Within r2SCAN meta-GGA, Rh4Zr4Zn3Mg (#107) is found to have a computed electronic band gap of 0.00 eV.
Within r²SCAN+D3(BJ), P2OS2 (#36) is found to have a computed electronic band gap of 1.53 eV.
In5N2PSbAs (#8) was studied in r²SCAN+SOC, where its computed electronic band gap equals 0.00 eV.
Within PBEsol+U, Cd5MgSe4Te2 (#156) is found to have a computed electronic band gap of 0.21 eV.
Within DFT (PBEsol), ZnBa (#221) is found to have a computed electronic band gap of 0.00 eV.
GaInBP3 (#156) (+1% biaxial strain in the (0001) plane) was studied in HSE06 hybrid DFT, where its computed electronic band gap equals 0.84 eV.
MgSrBaB2S6 (#8) (+2% biaxial strain in the (100) plane, other dimensions held) was studied in r²SCAN+D3(BJ)-ATM, where its computed electronic band gap equals 2.10 eV.
Within r²SCAN+D3(BJ), C2HgN2S2 (C2/m) is found to have a computed electronic band gap of 2.60 eV.
Ga2Zr2La (#69) was studied in OFR2, where its computed electronic band gap equals 0.00 eV.
Within r²SCANh, ScLiSSe (#9) is found to have a computed electronic band gap of 3.29 eV.
Within HSE06 hybrid DFT, SrSbBiO6 (#149) is found to have a computed electronic band gap of 3.31 eV.
Cu2ZnBaP2 (#164) was studied in HSE06 hybrid DFT (remark: doubtful), where its computed electronic band gap equals 0.29 eV.
Measurements on RuW (phase not stated) find a band gap of 0 eV (a metal, no gap). Within HSE06 hybrid DFT, RuW (#2) is found to have a computed electronic band gap of 0.00 eV.
TlAgGeF6 (#149) (-4.5% biaxial strain in the (0001) plane, other dimensions held) was studied in mBJ, where its computed electronic band gap equals 4.81 eV.
Within DFT (PBEsol), MoZn2O5 (#5) (at 6 GPa) is found to have a computed electronic band gap of 1.61 eV.
Experimentally, Cu0.8Ni0.2 (alloy) has a band gap of 0 eV (metallic, no gap). Cu4Ni (#87) was studied in r2SCAN meta-GGA, where its computed electronic band gap equals 0.00 eV.